Computed values

Task: estimate the MACE-MPA-0 (machine-learned potential) result for Ta7Mo (Pmmm).
Answer: ΔE_f -0.04 eV atom⁻¹